Calculated properties

4H-SiC, antisite Si on the C sublattice paired with a vanadium dopant on a Si site, 4H polytype, charge 0, spin 1/2, on the quasi-cubic site of C and the quasi-cubic site of Si, about C1 symmetry, nucleus: Si with 4 C at 1.86 to 1.94 Å, 2.67 Å from the atom with the most spin; DD-PBE0 on HSE06 geometries; integrated spin magnetization in the atom's Voronoi volume: 0.014 electrons
rhombohedral Bi$_2$Te$_3$ (R$\bar{3}$m), Pt dopant on a Bi site; r2SCAN+rVV10; r$_{min}$(Pt–Te), charge state q = +1: 2.72 Å; off-center displacement of Pt (charge state +1): 0.33 Å; r$_{min}$(Pt–Te), charge state q = 0: 2.71 Å; off-center displacement of Pt (charge state 0): 0.27 Å; r$_{min}$(Pt–Te), charge state q = -1: 2.68 Å; off-center displacement of Pt (charge state -1): 0.23 Å
free-standing (101) slab of polar orthorhombic (Pca21) HfO$_2$ with 8 cation layers, P ∥ c, 1 HF(ads) per face, 36 Å² cell; one-shot HSE06 on r2SCAN+rVV10 orbitals and geometries (remark: not checked against measurements; includes the effect of the field from its faces' net charge; the bare film is only metastable; it may have no barrier to the lower form; only metastable); integral adsorption energy per HF, starting from the uncovered film (negative for exothermic uptake): -2.901 eV
reaction Mo(C$_6$H$_6$)$_2$(g) + 4 SiH$_2$I$_2$(g) → MoSi$_2$(s) + 2 C$_6$H$_6$(g) + 2 SiI$_4$(g) + 4 H$_2$(g), per Mo(C$_6$H$_6$)$_2$ consumed; CCSD(T) with measured sublimation enthalpies and rev-vdW-DF2's formation energy of the solid; reaction enthalpy ΔH at T = 298 K: -3.57 eV
sapphire (Al$_2$O$_3$), Mg dopant on an Al site paired with a N dopant on an O site, charge +3, spin 1/2, about C1 symmetry, nucleus: Al with 6 O at 1.84 to 1.97 Å, 2.73 Å from the atom with the most spin; HSE06 (remark: the isotropic part lacks core polarization); smallest-magnitude principal value of the ²⁷Al hyperfine tensor: 15.1 MHz; intermediate-magnitude principal component of A(²⁷Al): 15.6 MHz; largest-magnitude principal value of the ²⁷Al hyperfine tensor: 22.5 MHz
Al(C$_2$H$_5$)$_3$Cl* → Al(C$_2$H$_5$)$_3$* + Cl* on the Al-terminated Ni$_2$Al$_3$(10$\bar{1}$1) surface; harmonic transition-state theory on RPBE//rev-vdW-DF2 (remark: no saddle, and the path may rise further; a reactant or product has no intact minimum); log₁₀ of the forward rate constant k$_f$ (s⁻¹) at 200 °C: 10.6; log₁₀ of the forward rate constant k$_f$ (s⁻¹) at 300 °C: 11.2; log₁₀ of the forward rate constant k$_f$ (s⁻¹) at 400 °C: 11.7
Si(100)-(2×1) surface made up of H–Si–Si–NH$_2$ dimers with all NH$_2$ groups on one side of the row, band of the twist of NH2 bonded to Hf and Si (one mode per cell) at the reacting site after the step N-H* + Hf(NEtMe)4 → N-Hf(NEtMe)3* + HNEtMe, slab model with a cell area of 1.2 nm²; PBEsol (remark: not checked against measurements; the product may have lower forms); I$_{IR}$ per cell (E ⊥ surface): 0.7 km/mol
an O vacancy with added 2 H near the interface of amorphous Al2O3 on β-Ga2O3(-201), 3.3 Å into the β-Ga2O3 from interface 1; r2SCAN (remark: one site in one model; shallow levels aren't counted; the passivant doesn't stay bonded at the defect; includes a wider rearrangement of the stack; its depth differs with its charge); stable charge state q for E$_F$ at valence-band maximum of β-Ga$_2$O$_3$: 4 e; stable charge with the Fermi level at the CBM of β-Ga$_2$O$_3$: 2 e
surface reaction HCOOH_ads → CHOH_ads + O_ads on Mo(321) with 5.4 × 10¹⁴ cm⁻² of preadsorbed I, periodic surface cell of 1.11 square nanometres; r2SCAN+rVV10//rev-vdW-DF2 (remark: the same calculation in rev-vdW-DF2 missed its lab check on clean surfaces' barriers; the layer rearranges into a higher form than its reference, and a lower one may exist; any barrier to entering the layer is left out); energy of the activated complex relative to the reactant in the gas phase: -0.53 eV
a-InGaZnO (In:Ga:Zn = 2:1:3), In atom (bonded to 6 O; 3.78 Å from the defect) at an O vacancy holding one H (charge -1; as H on metal; the missing O was bonded to 2 In and 1 Ga; nearest metals Ga at 2.0 Å, In at 2.4 Å, In at 2.4 Å, Zn at 3.1 Å and Ga at 3.1 Å); HSE06 on r2SCAN geometries (remark: such values missed their lab check, which had only other elements; a learned potential made the glass; it may ionize in a larger cell; metals trap two of the electrons, and in HSE06 such forms are almost never as stable as charge +1; includes a lasting rearrangement of the glass); quadrupole coupling constant C_Q of ¹¹⁵In: 181 MHz
TiSi$_2$ (Fddd), Pt randomly substituted for Ti, 36% of Ti sites, equivalent to 11.9 per 100 total lattice sites; r2SCAN on PBEsol geometries (remark: many defects may have changed form on relaxing; a cell changed shape, which a film might not allow); rough proportion of the projected density of states (PDOS) at the Fermi energy due to titanium: 57 %; rough proportion of the projected density of states (PDOS) at the Fermi energy due to silicon: 24 %; rough proportion of the projected density of states (PDOS) at the Fermi energy due to platinum: 18 %
the reaction Pt(C2H5)F5* → PtF5* + C2H5* on Pt(111); rev-vdW-DF2 (remark: this method puts whole depositions too far uphill); reaction energy with each species adsorbed separately: 0.16 eV
reaction Rh(EtCp)(cod)* → Rh(cyclo[CH2CH2CHCHCH2CHCHCH])(EtCp)* + H* on Rh(211) precovered with 7.9 NH per nm², 1.78 nm² cell, cod: 1,5-cyclooctadiene; optB88-vdW//rev-vdW-DF2 (remark: the same calculation in rev-vdW-DF2 missed its lab check on clean surfaces' barriers); forward barrier E$_a$,fwd, referenced to the adsorbed reactant: 1.09 eV
initially bare GaAs(110), after adsorbing 2.2 HBr per nm², 1.35 nm² cell; r2SCAN+rVV10 (remark: from a provisional projection); mean ICOHP in the starting surface of the arsenic–gallium back bonds that remain intact, surface As subsequently bonded to 1 added H: -5.25 eV; mean ICOHP of the intact As–Ga back bonds after modification, for surface As bonded to 1 added H: -4.92 eV
N_O near the a-HfO$_2$/a-InGa$_3$Zn$_2$O$_8$ interface, mixed Hf/Zn coordination (3 Hf, 1 Zn), 1.9 Å inside a-HfO$_2$ from interface 1; TASK (remark: one site in one model; a metastable level in HSE06; includes a wider rearrangement of the stack; not converged with the cell's size; the same calculation in HSE06 missed its lab check); (+4/+3) charge transition level above the a-InGa$_3$Zn$_2$O$_8$ VBM: 2.35 eV; (+3/+2) charge transition level above the a-InGa$_3$Zn$_2$O$_8$ VBM: 2.34 eV
amorphous Ga2O3, O atom (bonded to 3 Ga; 3.86 Å from the defect) at interstitial H (charge +1; as a hydroxyl; nearest metals Ga at 2.4 Å, Ga at 2.7 Å, Ga at 3.1 Å, Ga at 3.3 Å and Ga at 3.3 Å); LAK on r2SCAN geometries (remark: such values missed their lab check; a learned potential made the glass); ¹⁷O C_Q: 5.58 MHz
β-Si3N4(0001) with 6.0 NH2 and 6.0 NH per nm², etch step (*N)2(*NH)Si(NH2) + HF(g) + HF(g) → (*N)(*NH)SiF(NH2) + *NH + HF(g) (HF breaking the Si-N back bond (to *N), with a second HF as the proton's relay), 1.50 nm² cell; r2SCAN+rVV10 (remark: the saddle covers only a later part of the step); ZPE(TS) − ZPE(adsorbed state): 0.06 eV; ZPE(TS) − ZPE(separated reactants): 0.22 eV
Hf/Cu(111) (single adatom); PBEsol (remark: the same calculation in r2SCAN+rVV10 missed its lab check on barriers); lowest hopping diffusion barrier: 0.050 eV
reaction Co(acac)2(g) + 2 SiH3CH3(g) → CoSi2(s) + 8/5 CH2CCCCH2(g) + 4 CO(g) + 49/5 H2(g), acac: acetylacetonate; r2SCAN+rVV10//rev-vdW-DF2 (remark: this method missed its lab check, putting depositions too far uphill); ΔE$_{el}$ for the reaction: 13.98 eV; ΔG$_{rxn}$ (200 °C, each gas at 1 bar): 4.08 eV; ΔG$_{rxn}$ (300 °C, each gas at 1 bar): 2.42 eV; ΔG$_{rxn}$ (400 °C, each gas at 1 bar): 0.73 eV
orthorhombic Sb$_2$S$_3$, Bi dopant on a S site, at the 4c position, 3 × Sb at ⟨d⟩ = 2.75 Å; DD-RSH-CAM; r$_{min}$(Bi–S), charge state q = +1: 2.58 Å; off-center displacement of Bi (charge state +1): 0.73 Å; r$_{min}$(Bi–Sb), charge state q = -1: 2.89 Å; off-center displacement of Bi (charge state -1): 0.28 Å
an O vacancy with added S near the interface of amorphous Al2O3 on amorphous In3GaZn2O8, 0.4 Å into the amorphous In3GaZn2O8 from interface 1; r2SCAN (remark: one site in one model; shallow levels aren't counted; the passivant doesn't stay bonded at the defect; includes a wider rearrangement of the stack; a more oxidized form may be more stable; its depth differs with its charge); stable charge state at the VBM of amorphous In$_3$GaZn$_2$O$_8$: 6 e
wurtzite AlN (P63mc), S on N's site next to a vacancy of Al, net spin 3 μB at charge +1 and 2 μB at charge 0; r2SCAN (remark: the spin is unsure; such values missed their lab check); PL FWHM (0 K, electron capture, initial charge +1): 0.40 eV
OH-terminated α-cristobalite SiO$_2$(101), 4.9 single SiOH/nm², reaction O-VO(OiPr)2* → O-VO(OH)(OiPr)* + MeCH=CH2 (alkene elimination; following O-H* + VO(OiPr)3 → O-VO(OiPr)2* + iPrOH; the grafted V is bonded to one O of the surface), 1.63 nm² simulation cell; transition-state theory on RPBE//r2SCAN+rVV10 (remark: not checked against measurements); log10(k/s⁻¹) at 100 °C: -11.2; log10(k/s⁻¹) at 200 °C: -5.9; log10(k/s⁻¹) at 300 °C: -2.5; log10(k/s⁻¹) at 400 °C: -0.1
near-interfacial V_O in model 2 of an amorphous SiO$_2$/InGaZnO$_4$ bilayer, both layers amorphous, 0.5 Å deep in a-InGaZnO$_4$, measured from interface 2; HSE06 (remark: one site in one model; a metastable level; the defect moves or rebonds away from this site; this method missed its lab check); (+1/0) charge transition level above the a-InGaZnO$_4$ VBM: 1.26 eV
Si0.5Ge0.5(100), with OH on each dimer's Si and H on its Ge, on alternate sides of the row, recoil ejection of Si(OH) from the surface, kick along the outward normal to the group Si(OH) as a whole, which has 2 Si-Si and 1 Si-Ge bonds to the surface and whose Si lies 2.18 Å below the highest atom, 1.22 nm² cell at 0 K; r2SCAN+rVV10 on r2SCAN geometries (remark: not checked against measurements); unrelaxed removal energy of neutral Si(OH) (all atoms fixed): 6.32 eV
free-standing (011) slab of polar orthorhombic (Pca21) ZrO$_2$ with 8 cation layers, c as polar axis, F⁻ bound to the positive polar surface and F on O sites of the negative one, areal density 2 per 38 Å² each; r2SCAN+rVV10 (remark: not checked against measurements; includes the effect of the field from its faces' net charge; the bare film is only metastable; it may have no barrier to the lower form; only metastable); formation energy per surface charge pair from the bare film and HF, with H$_2$O as byproduct (negative values are favorable): -2.810 eV
reaction HI* → H* + I* on Ru(0001) precovered with 3.1 Me-amd per nm², 1.59 nm² cell, Me-amd: N,N'-dimethylacetamidinate; harmonic transition-state theory on r2SCAN+rVV10//rev-vdW-DF2 (remark: the same calculation in rev-vdW-DF2 missed its lab check on clean surfaces' barriers; any barrier to entering the layer is left out; the saddle is mainly another motion than the bond's breaking); decadic logarithm of the reactive sticking coefficient at 300 °C in the absence of blocking by the layer: -0.3
zinc-blende AlAs (F-43m), interstitial H next to interstitial H, charge 0, nearly D2d symmetry, local vibrational mode: the 3rd highest of 3, mainly a rattling of the whole H2 molecule; PBEsol at r2SCAN's lattice; vibrational wavenumber in the harmonic approximation using a cell with 64 sites and a single k point: 521 cm-1
Pd (Fm$\bar{3}$m), $\mathrm{P_{i}}$ migration, exposed to PH$_3$ and H$_2$ at 1 bar each, extrapolated from infinite dilution, ignoring compound formation; r2SCAN+rVV10 + harmonic transition-state theory on rescaled r2SCAN geometries and vibrations (remark: not checked against measurements; run without spin, though r2SCAN would give the crystal moments; beyond the dilute limit, so only a formal value); log₁₀ of the permeability Φ (atoms m⁻¹ s⁻¹) at 100 °C: 23.7; log₁₀ of the permeability Φ (atoms m⁻¹ s⁻¹) at 400 °C: 23.7; log₁₀ of the permeability Φ (atoms m⁻¹ s⁻¹) at 800 °C: 23.8
argutite (GeO$_2$), Ir dopant on a Ge site, lowest-energy configuration for each charge state; r2SCAN (remark: not checked against measurements); relaxation volume ΔV$_{rel}$ of the +1 charge state, Fermi energy at the valence band edge: 4.6 Å3; relaxation volume in charge state +1 with the Fermi level at the conduction band minimum: 12.9 Å3
zinc-blende ZnSe (F-43m), interstitial H next to interstitial H, charge 0, D2d symmetry; PBEsol at r2SCAN's lattice; hydrogen–hydrogen bond distance in the defect centre (cell of 64 sites, Brillouin zone sampled at one point): 0.773 Å
hydroxylated rutile SnO2(110), with 4.7 terminal OH and 4.7 bridging OH per nm², reaction O-H* + ZnMe2 → O-ZnMe* + CH4 (first ligand exchange), 1.29 nm² cell; r2SCAN+rVV10 (remark: sensitive to the slab's thickness); transition-state Bader charge of the reacting H atom: 0.50 e; transition-state Bader charge of the reacting Zn atom: 1.00 e; transition-state Bader charge of the reacting C atom: -0.45 e